Fr2TlScCl6 [Fm-3m] by HSE06 -> computed minimum direct energy gap 4.876 eV, hole conductivity effective mass (directional harmonic mean) 0.734 m0, G_VRH 6.77 GPa, E_Hill 18.06 GPa, elastic constant C11 38.51 GPa, elastic constant C12 7.82 GPa
CaIrGe3 [I4mm] by HSE06 (remark: doubtful: it includes the strain energy of another functional's geometry) -> formation energy per atom -0.54 eV per atom
Ga2BiSbS4 [P2] by HSEsol -> density of states within about 0.4 eV of the Fermi energy 0.098 states/eV per atom, maximum phonon frequency at Γ (simulation cell) 365.4 1/cm
Bi2Sb2S3Te3 [R-3m] by r2SCAN+rVV10 (remark: doubtful: it includes the strain energy of another functional's geometry) -> formation energy per atom -0.29 eV per atom
TiNb6In [Pm-3] by MS2 -> density of states within about 0.2 eV of the Fermi energy 1.233 states/eV per atom
IrCoCuAl [F-43m] by HSE06 -> incompressibility 180 GPa
Sc2ZnIn [P4/mmm], +6.75% shear strain between [100] and [001] by SevenNet-l3i5 (machine-learned potential) -> frequency of the lowest Γ-point optical mode (negative values denote imaginary frequencies) 70.55 1/cm
PtSe2I6 [P-1] by vdW-DF3-opt2 -> atomic volume 35.5 Å3/atom
Cd3Hg3Se5Te [P3m1] by r2SCAN+D4+SOC -> formation energy per atom -0.48 eV per atom
cubic perovskite BaMoO3 [Pm-3m], -1% uniaxial strain along [111] by LAK -> atomic volume 13.6 Å3/atom
Y5ScN6 [C2/m] by HISS -> computed minimum direct energy gap 2.164 eV
Cs3Na3As2 [R-3m] by OFR2 -> electron band mass 0.17 m0